First-principles data

PbSi$_4$C$_7$ (P$\bar{6}$), uniaxial [1$\bar{1}$00] strain of +0.75%
functional: PBE+D3(BJ)
remark: doubtful: the gap is so narrow that the bands may be inverted
hole mass (harmonic mean over directions): 0.103 m_e

stannous selenide, sheet
functional: PBEsol
remark: doubtful
hole mass (harmonic mean over directions): 0.078 m_e

Mn$_2$SO$_4$ (P2/c)
functional: PBEsol
hole mass (harmonic mean over directions): 0.550 m_e
largest spin moment on one atom: 4.402 μB

Ga$_3$AlB$_2$N$_6$ (Amm2), pressure: 0.5 GPa
functional: rev-vdW-DF2
remark: doubtful
hole mass (harmonic mean over directions): 0.601 m_e

dirhodium trioxide (R$\bar{3}$c)
functional: revTPSS
hole mass (harmonic mean over directions): 2.491 m_e

orthorhombic MgSiN2 (Pna21), +1% uniaxial strain along [100]
functional: PBEsol
hole mass (harmonic mean over directions): 1.394 m_e
energy relative to the unstrained cell: 0.760 meV/atom
uniaxial stress, positive in tension: 2.391 GPa

Mg$_2$SnSiO$_6$ (R3)
functional: PBEsol+U
remark: doubtful
hole mass (harmonic mean over directions): 2.086 m_e

Mg$_2$Cd$_2$CaZnSe$_6$ (Cm)
functional: PBEsol
hole mass (harmonic mean over directions): 0.458 m_e
shear modulus (Hill average): 11.39 GPa
Young's modulus (Hill average): 31.63 GPa
Poisson's ratio (Hill average): 0.389
longitudinal speed of sound in a polycrystal: 3.811 km/s

MgPb2S3 (Pmn21)
functional: PBEsol
remark: doubtful
hole mass (harmonic mean over directions): 0.449 m_e

Y6ScInN8 (R-3m)
functional: PBEsol
hole mass (harmonic mean over directions): 0.641 m_e

In2PBr (R3m)
functional: PBE+D3(BJ)
hole mass (harmonic mean over directions): 0.694 m_e

lanthanum dititanate (Cmc2$_1$), uniaxial [010] strain of -2.4%
functional: PBEsol
remark: doubtful
hole mass (harmonic mean over directions): 2.075 m_e

InGa4As5 (R3m), at 4 GPa
functional: PBEsol
remark: doubtful: the gap is so narrow that the bands may be inverted
hole mass (harmonic mean over directions): 0.079 m_e

Li$_2$HCl (P4/mbm)
functional: r2SCAN
hole mass (harmonic mean over directions): 0.740 m_e

Sc$_2$InN$_3$ (P$\bar{3}$m1)
functional: PBE
hole mass (harmonic mean over directions): 0.414 m_e

Li$_5$TaO$_5$ (C2/m), uniaxial [100] strain of -0.8%
functional: PBE
remark: doubtful
hole mass (harmonic mean over directions): 1.836 m_e